* monoclinic P21/c HfO₂ with 3.12% cation-site Ba doping and 1.56% of O sites vacant for charge compensation, coherent with the (111) plane of the polar phase at -2% biaxial strain, in its own most stable orientation, one SQS supercell (Hf₃₁BaO₆₃): r2SCAN+rVV10 (remark: the monoclinic phase is strongly distorted) effective coordination number of Ba 6.3, average length of bonds to Ba 2.560 Å, effective coordination number of Hf 6.3, average length of bonds to Hf 2.107 Å, effective coordination number of O 3.2, average length of bonds to O 2.111 Å
* monoclinic P21/c ZrO₂ with 3.12% cation-site Ba doping and 1.56% of O sites vacant for charge compensation, coherent with the (001) plane of the polar phase at -2% biaxial strain, in its own most stable orientation, one SQS supercell (Zr₃₁BaO₆₃): r2SCAN+rVV10 effective coordination number of Ba 5.9, average length of bonds to Ba 2.547 Å, effective coordination number of Zr 6.5, average length of bonds to Zr 2.122 Å, effective coordination number of O 3.3, average length of bonds to O 2.122 Å